Simulation summary

GaB2As3 in Cmc21
functional: PET-MAD-S 1.6 (machine-learned potential)
mean atomic volume: 16.2 Å³/atom

Sb4SeTe5 in C2/m, sheet, 1 ML
functional: rev-vdW-DF2
formation energy from the elements: -0.09 eV/atom

titanium monosilicide, (100) film, ≈10 Å thick, Si → C substitution at the outermost Si sites
functional: PBEsol
electron work function: 3.05 eV

YBi2SbS6 in Cm, sheet, 2 layers
functional: vdW-DF-cx
calculated E_g (direct): 1.024 eV